Calculated properties

At the level of a mean-field microkinetic model on optB88-vdW//rev-vdW-DF2 (worse than guessing on published processes), thermal ALD of CoSi2 on Co/Si-terminated CoSi2(110) from Co(CH2CHCH2)(CO)3, then SiH2I2 (doses: 10 Pa for 2 s then 100 Pa for 10 s, with 5 s purges) (remark: this model missed its lab check; the model has no sink for the precursor's carbon, so any that stays limits growth; some by-products' volatility is assumed; no growth of CoSi2, with solid C favoured; that may be false, as this functional puts deposition too far uphill; not yet steady) shows a net growth per cycle (GPC) of Co at 100 °C of 0.00 atoms/nm² and a net growth per cycle (GPC) of Si at 100 °C of 0.00 atoms/nm².